Simulation summary

monoclinic ZrO2, Al at the Zr position complexed with F at the O position, 0 charge state, on the oxygen site with 3 zirconium neighbors between 2.05 and 2.16 Å by r2SCAN meta-GGA (remark: such values missed their lab check) => initial-state O 1s binding-energy shift from the perfect crystal (one atom 5.3 Å from the defect's centre) -0.16 eV
alpha-quartz SiO2 (space group P3221), Zr at the Si position complexed with an O vacancy defect, defect charge of 0 by r2SCAN meta-GGA (remark: such values missed their lab check) => initial-state O 1s binding-energy shift from the perfect crystal (one atom 2.2 Å from the defect's centre) -0.19 eV, initial-state O 1s binding-energy shift from the perfect crystal (one atom 2.3 Å from the defect's centre, the lower in value of 2 sorts there) -0.22 eV, initial-state O 1s binding-energy shift from the perfect crystal (one atom 2.3 Å from the defect's centre, the higher in value of 2 sorts there) -0.15 eV, initial-state O 1s binding-energy shift from the perfect crystal (one atom 3.0 Å from the defect's centre) -0.31 eV, initial-state O 1s binding-energy shift from the perfect crystal (one atom 3.2 Å from the defect's centre) -0.30 eV, initial-state O 1s binding-energy shift from the perfect crystal (one atom 3.3 Å from the defect's centre, the lower in value of 2 sorts there) -0.25 eV
wurtzite ZnO (space group P63mc), S on O's site, charge 0 by r2SCAN meta-GGA (remark: such values missed their lab check) => initial-state O 1s binding-energy shift from the perfect crystal (mean over 10 atoms 3.3 Å from the defect's centre) -0.01 eV, initial-state O 1s binding-energy shift from the perfect crystal (one atom 5.2 Å from the defect's centre) 0.04 eV
baddeleyite-type HfO2, C at the O position, +4 charge state, on the oxygen site with 3 hafnium neighbors between 2.04 and 2.14 Å by r2SCAN meta-GGA (remark: such values missed their lab check) => initial-state O 1s binding-energy shift from the perfect crystal (one atom 1.6 Å from the defect's centre) 3.70 eV, initial-state O 1s binding-energy shift from the perfect crystal (one atom 2.3 Å from the defect's centre, the lower in value of 2 sorts there) 1.08 eV, initial-state O 1s binding-energy shift from the perfect crystal (one atom 2.3 Å from the defect's centre, the higher in value of 2 sorts there) 3.38 eV, initial-state O 1s binding-energy shift from the perfect crystal (one atom 2.6 Å from the defect's centre) 0.69 eV, initial-state O 1s binding-energy shift from the perfect crystal (one atom 2.8 Å from the defect's centre) 1.21 eV, initial-state O 1s binding-energy shift from the perfect crystal (one atom 2.9 Å from the defect's centre, the lower in value of 2 sorts there) 0.87 eV
InGaZnO4 (space group P2/m), Mg on Zn's site, Ga and Zn ordered in rows, charge 0 by r2SCAN meta-GGA (remark: such values missed their lab check) => initial-state O 1s binding-energy shift from the perfect crystal (mean over 4 atoms 2.0 Å from the defect's centre) -0.26 eV, initial-state O 1s binding-energy shift from the perfect crystal (one atom 2.2 Å from the defect's centre) 0.07 eV
corundum (Al2O3), F at the O position complexed with Ga at the Al position, defect charge of +1 by r2SCAN meta-GGA (remark: such values missed their lab check) => initial-state O 1s binding-energy shift from the perfect crystal (one atom 2.0 Å from the defect's centre) 0.88 eV, initial-state O 1s binding-energy shift from the perfect crystal (mean over 2 atoms 2.1 Å from the defect's centre, the lower in value of 2 sorts there) 0.70 eV, initial-state O 1s binding-energy shift from the perfect crystal (one atom 2.1 Å from the defect's centre, the higher in value of 2 sorts there) 0.78 eV, initial-state O 1s binding-energy shift from the perfect crystal (one atom 2.8 Å from the defect's centre) 0.49 eV, initial-state O 1s binding-energy shift from the perfect crystal (one atom 2.9 Å from the defect's centre) 0.76 eV, initial-state O 1s binding-energy shift from the perfect crystal (one atom 3.2 Å from the defect's centre, the lower in value of 2 sorts there) 0.46 eV
β-Ga2O3 (space group C2/m), Au at the Ga position, 0 charge state, on the gallium site with 6 oxygen neighbors between 1.94 and 2.07 Å by r2SCAN meta-GGA (remark: such values missed their lab check) => initial-state O 1s binding-energy shift from the perfect crystal (one atom 2.0 Å from the defect's centre, the lower in value of 2 sorts there) 0.71 eV, initial-state O 1s binding-energy shift from the perfect crystal (mean over 2 atoms 2.0 Å from the defect's centre, the higher in value of 2 sorts there) 0.84 eV, initial-state O 1s binding-energy shift from the perfect crystal (one atom 2.1 Å from the defect's centre) 0.84 eV, initial-state O 1s binding-energy shift from the perfect crystal (one atom 2.5 Å from the defect's centre, the lower in value of 2 sorts there) -0.96 eV, initial-state O 1s binding-energy shift from the perfect crystal (one atom 2.5 Å from the defect's centre, the higher in value of 2 sorts there) -0.67 eV, initial-state O 1s binding-energy shift from the perfect crystal (one atom 3.4 Å from the defect's centre) 0.20 eV
bixbyite In2O3 (space group Ia-3), interstitial N, charge +3 by r2SCAN meta-GGA (remark: such values missed their lab check) => initial-state O 1s binding-energy shift from the perfect crystal (mean over 2 atoms 1.3 Å from the defect's centre) 4.85 eV, initial-state O 1s binding-energy shift from the perfect crystal (mean over 2 atoms 2.5 Å from the defect's centre) 1.17 eV, initial-state O 1s binding-energy shift from the perfect crystal (mean over 2 atoms 2.8 Å from the defect's centre) 1.34 eV, initial-state O 1s binding-energy shift from the perfect crystal (mean over 2 atoms 3.7 Å from the defect's centre) 1.13 eV, initial-state O 1s binding-energy shift from the perfect crystal (one atom 3.8 Å from the defect's centre) 0.92 eV, initial-state O 1s binding-energy shift from the perfect crystal (mean over 2 atoms 4.0 Å from the defect's centre) 1.37 eV
HfZrO4 (space group Pc), vacancy of Zr, polar orthorhombic phase, Hf and Zr in alternate (001) planes, charge -4 by r2SCAN meta-GGA (remark: such values missed their lab check) => initial-state O 1s binding-energy shift from the perfect crystal (one atom 2.5 Å from the defect's centre, the higher in value of 2 sorts there) -1.08 eV, initial-state O 1s binding-energy shift from the perfect crystal (one atom 3.3 Å from the defect's centre) -0.57 eV, initial-state O 1s binding-energy shift from the perfect crystal (mean over 2 atoms 3.5 Å from the defect's centre) -0.56 eV
rutile (TiO2), Zr at the Ti position, defect charge of 0 by r2SCAN meta-GGA (remark: such values missed their lab check) => initial-state O 1s binding-energy shift from the perfect crystal (mean over 6 atoms 2.1 Å from the defect's centre) -0.12 eV, initial-state O 1s binding-energy shift from the perfect crystal (mean over 4 atoms 3.5 Å from the defect's centre) -0.02 eV, initial-state O 1s binding-energy shift from the perfect crystal (mean over 3 atoms 3.6 Å from the defect's centre) -0.05 eV
Cu2O (space group Pn-3m), Cl at the O position, defect charge of +1 by r2SCAN meta-GGA (remark: such values missed their lab check) => initial-state O 1s binding-energy shift from the perfect crystal (one atom 3.6 Å from the defect's centre) 0.54 eV
Si2N2O (space group Cmc21), P on Si's site next to interstitial H, charge 0 by r2SCAN meta-GGA (remark: such values missed their lab check) => initial-state O 1s binding-energy shift from the perfect crystal (one atom 1.7 Å from the defect's centre) 0.36 eV, initial-state N 1s binding-energy shift from the perfect crystal (one atom 1.8 Å from the defect's centre, the lower in value of 2 sorts there) 0.36 eV, initial-state N 1s binding-energy shift from the perfect crystal (one atom 1.8 Å from the defect's centre, the higher in value of 2 sorts there) 0.43 eV, initial-state N 1s binding-energy shift from the perfect crystal (one atom 2.6 Å from the defect's centre, the lower in value of 2 sorts there) -0.12 eV, initial-state N 1s binding-energy shift from the perfect crystal (one atom 2.6 Å from the defect's centre, the higher in value of 2 sorts there) 0.11 eV, initial-state Si 2p binding-energy shift from the perfect crystal (one atom 2.6 Å from the defect's centre) 0.15 eV